Computed values

Crystal	Case	Theory	Remark	Built-in voltage (top electron barrier minus bottom, at zero displacement field) [V]
a shorted capacitor of polar (Pca21) Hf0.5Zr0.5O2 (001) between Mo(110) electrodes	8 cation planes thick, ordered alloy, bcc Mo strained to fit the film, abrupt single-domain model, polarization counted from cubic fluorite, with 1/6 O removed for each outermost cation at its top interface	TASK on r2SCAN+rVV10 geometries	not checked against measurements; such voltages were far off in lab checks, mostly with the wrong sign	0.08
wurtzite-phase Al0.67Sc0.33N(0001) layer between two platinum (111) contacts held at the same potential	8 cation planes thick, ordered alloy with zigzag chains of the rarer cation, fcc Pt strained to fit the film, abrupt single-domain model, with Nb in place of the metal of the electrode's first plane at its top interface	r2SCAN+rVV10	not checked against measurements; an electrode reconstructed; such voltages were far off in lab checks, mostly with the wrong sign	-0.76
short-circuited Ru(0001)/Hf0.5Zr0.5O2(111)/Ru(0001) capacitor with a polar Pca2_1 film	6 cation planes thick, ordered alloy, hcp Ru strained to fit the film, abrupt single-domain model, polarization counted from cubic fluorite, with Sc in place of all the outermost cations and 1/2 O removed for each outermost cation at its top interface	r2SCAN+rVV10	not checked against measurements; such voltages were far off in lab checks, mostly with the wrong sign	0.25
wurtzite-phase Al0.67Sc0.33N(0001) layer between two tungsten (110) contacts held at the same potential	8 cation planes thick, ordered alloy with zigzag chains of the rarer cation, bcc W strained to fit the film, abrupt single-domain model, with 1 N added for each outermost cation at its top interface	RPBE on r2SCAN+rVV10 geometries	not checked against measurements; an electrode reconstructed; such voltages were far off in lab checks, mostly with the wrong sign	0.92
hexagonal wurtzite Al0.67Sc0.33N(0001) slab between the Ti-terminated (111) surfaces of two TiN electrodes shorted together	8 cation planes thick, ordered alloy with zigzag chains of the rarer cation, rock-salt TiN strained to fit the film, abrupt single-domain model, with 1/3 N removed and 1/3 O added for each outermost cation at its top interface	RPBE on r2SCAN+rVV10 geometries	not checked against measurements; the electrode is strained by up to 5.6%; such voltages were far off in lab checks, mostly with the wrong sign	-0.54
(001)-oriented polar orthorhombic Hf0.5Zr0.5O2 (space group Pca2_1) between short-circuited titanium-terminated TiN(111) electrodes	8 cation planes thick, ordered alloy, rock-salt TiN strained to fit the film, abrupt single-domain model, polarization counted from cubic fluorite, with Sc in place of all the outermost cations and 1/2 O removed for each outermost cation at its top interface	PBEsol on r2SCAN+rVV10 geometries	not checked against measurements; a band edge may be pinned at the Fermi level; electrons in the film probably pin an interface's barrier; such voltages were far off in lab checks, mostly with the wrong sign	0.70
short-circuited Mo(110)/HfO2(001)/Mo(110) capacitor with a polar Pca2_1 film	8 cation planes thick, bcc Mo strained to fit the film, abrupt single-domain model, polarization counted from cubic fluorite, with 1 O removed for each outermost cation at its top interface	r2SCAN+rVV10	not checked against measurements; such voltages were far off in lab checks, mostly with the wrong sign	-0.94
MFM capacitor at 0 V (ferroelectric: Pca21 Hf0.5Zr0.5O2 (111), both electrodes: Pt (111))	6 cation planes thick, ordered alloy, fcc Pt strained to fit the film, abrupt single-domain model, polarization counted from cubic fluorite, with Ta in place of all the outermost cations and 1/2 O added for each outermost cation at its top interface	RPBE on r2SCAN+rVV10 geometries	not checked against measurements; an electrode reconstructed; such voltages were far off in lab checks, mostly with the wrong sign	-0.33
a shorted capacitor of polar (Pca21) Hf0.5Zr0.5O2 (001) between Ta-ended TaN(111) electrodes	8 cation planes thick, ordered alloy, rock-salt TaN strained to fit the film, abrupt single-domain model, polarization counted from cubic fluorite, with 1/2 O removed for each outermost cation at its top interface	LDA on r2SCAN+rVV10 geometries	not checked against measurements; an electrode reconstructed; such voltages were far off in lab checks, mostly with the wrong sign	-0.41